With r2SCAN+rVV10, we obtain for hexagonal TaB2(0001) on tetragonal CoPt(101) an interface separation energy of 5.29 J/m2, a shortest interatomic distance across the interface of 2.45 Å and a work function of TaB2 minus that of CoPt of -0.213 eV.
Calculations on fcc Rh(111) on monoclinic B4C(010) with r2SCAN+rVV10 (remark: this method failed a lab check: work of separation) yield an interface separation energy of 4.45 J/m2.
With r2SCAN+rVV10, we obtain for orthorhombic Zn2SnO4(010) [spinel (110)] on cubic CdS(110) an interface separation energy of 1.36 J/m2, a shortest interatomic distance across the interface of 2.20 Å and an interfacial dipole energy of -0.196 eV.
With r2SCAN+rVV10, we obtain for fcc Cu(111) on tetragonal YSi2(001), fit 2 an interface separation energy of 2.60 J/m2, a shortest interatomic distance across the interface of 2.20 Å and a work function of Cu minus that of YSi2 of 0.483 eV.